Simulation summary

We ran HSE on Ca on Al's site next to S on N's site in wurtzite AlN (P63mc) (charge +1, spin 1/2, about Cs symmetry, nucleus: Al with 4 N at 1.85 to 1.97 Å, 1.97 Å from the atom with the most spin) (remark: the isotropic part lacks core polarization) and found that its ²⁷Al Fermi contact coupling A$_{iso}$ is -18.0 MHz and its ²⁷Al dipolar hyperfine coupling b (A$_∥$ = a$_{iso}$ + 2b) is 0.80 MHz.
When a Cu interstitial defect paired with Ca at the Hf position in monoclinic hafnium oxide (lowest formation energy configuration for each q) is calculated with HSE (remark: not checked against measurements), the relaxation volume ΔV$_{rel}$ of the 0 charge state is 11.9 Å³.
When S at the C position paired with S at the C position in 4H-silicon carbide (4H polytype, charge +1, spin 1/2, on the hexagonal site of C and the quasi-cubic site of C, about Cs symmetry, nucleus: C with 4 Si at 1.84 to 1.89 Å, 1.86 Å from the atom with the most spin, mean of 2 alike) is calculated with PBEsol on HSE06 geometries, the isotropic HFCC for ¹³C is 20.7 MHz, the dipolar part of the ¹³C hyperfine interaction, (A∥ − A$_{iso}$)/2 is 1.27 MHz and the Voronoi spin population of the atom is 0.024 electrons.
When the recoil ejection of O from the surface of Si$_{0.5}$Ge$_{0.5}$(100)-2×1:H (one per dimer atom) + O (6.5 per nm²) (1.22 nm² slab at 0 K, O launched along the outward normal from 1.21 Å below the top atom, 2 bonds to substrate Si) is calculated with HSE06 on r2SCAN geometries (remark: not checked against measurements), the neutral O removal energy at frozen geometry is 8.84 eV.
We ran rev-vdW-DF2 on F/Rh(110) (F at its most stable site, 1.6 atoms/nm²) and found that its smallest of the three fluorine vibration frequencies in the rigid-lattice approximation is 43 cm⁻¹, its intermediate frequency among the three frozen-host vibrational modes of the fluorine atom is 155 cm⁻¹ and its F vibrational frequency (highest of three modes, frozen lattice) is 354 cm⁻¹.
We ran RPBE on r2SCAN geometries on one impact of a neutral 25 eV Ar atom on β-Si3N4(0001) with 6.0 F and 6.0 NH per nm² (incident along the normal, on a line that passes 0.15 Å from H 0.7 Å above the top and 0.52 Å from N 0.2 Å below the top, slab at 0 K, at the moment of the greatest force on the projectile) (remark: not checked against measurements; one trajectory, not a mean) and found that its E$_{pot}$ − E$_{pot}$(slab at rest, projectile at ∞) is 12.14 eV.
We ran r²SCAN on an O atom (bonded to 2 Ga and 1 Zn at 1.84 to 2.01 Å) in amorphous gallium-zinc oxide (2:1 Ga:Zn) (pristine structure from quench run 5) (remark: such values missed their lab check; a learned potential made the glass) and found that its C_Q(¹⁷O) is 6.08 MHz and its electric field gradient asymmetry parameter is 0.18.
We ran r2SCAN+rVV10 on the etch step SF6(g) → 6 F (each on 3 Ti) + S (on 3 Ti) (SF6 breaking its S-F bond) on bare TiN(111), ending in Ti (0.93 nm² cell) (remark: not checked against measurements; its electronic state is in doubt; r2SCAN+rVV10's magnetism here may be an artefact) and found that its binding energy of the reactant on the surface before reaction (negative if bound) is -0.21 eV.
When γ-InSe (R3m) with Ge on 2% of the In sites (3.4×10²⁰ cm⁻³) (bulk layered crystal, periodic array of neutral dopants, site beside 3 Se and 1 In (in its layer's upper half, along z), at the undoped r2SCAN+rVV10 lattice, site symmetry 3m, no spin-orbit coupling) is calculated with LAK on r2SCAN+rVV10 geometries (remark: not checked against measurements; another form is close in energy, and other methods may prefer it), the doping-induced valence band edge shift (aligned at the host cores) is -0.010 eV, the spectral weight P$_{Km}$(k) of the valence band edge state is 100 %, the projection of the VBM state onto Ge is 0.3 % and the valence-band-edge spin splitting ΔE$_v$ (minority − majority) is 0.010 eV.
We ran r²SCAN on an O atom (bonded to 1 In, 1 Ga and 1 Zn; to 2 In, 1 Ga and 1 Zn without the defect; 2.63 Å from the defect) at an O vacancy with one H 3.1 Å away (charge -1; as H on metal; the missing O was bonded to 1 In, 1 Ga and 2 Zn; the metals nearest to the vacant site are In at 1.7 Å, In at 2.1 Å, Zn at 2.2 Å, Ga at 2.7 Å and Zn at 3.2 Å) in amorphous In-Ga-Zn oxide (In:Ga:Zn = 1:1:2) (remark: not checked against measurements; a learned potential made the glass; metals trap two of the electrons, and in HSE06 such forms are almost never as stable as charge +1; includes a lasting rearrangement of the glass; without the cell's charged background, about 0.2 eV higher per unit of positive charge; with the core hole its sign may differ) and found that its initial-state O 1s core-level shift (CLS) from the mean O binding energy in the defect-free film is -0.20 eV and its initial-state contribution to the O 1s binding energy shift, referenced to the same atom with no defect present is -0.27 eV.
When the aqueous conversion of [MoO(C2H3O2)(OH)2(H2O)2] (distorted octahedral, doublet, ligand bound by 1 carboxyl O) to [MoO(C2H3O2)(OH)2(H2O)] (square pyramidal, doublet, ligand bound by 1 carboxyl O) (balanced by liquid water; ligand, in any protonation state: acetate) is calculated with ωB97M-V/SMD//B3LYP-D4 with no outer waters (remark: not checked against measurements), the standard Gibbs free energy change at 25 °C is -7.0 kJ mol⁻¹.
When a bilayer of H-MoSTe (Te-Mo-S from the bottom) on H-MoSTe (S-Mo-Te from the bottom) in AbA BcB stacking (anion positions in capital letters, lowest atomic plane first) is calculated with HSE06 on r2SCAN+rVV10 geometries (remark: not checked against measurements), the calculated band gap is 1.4 eV.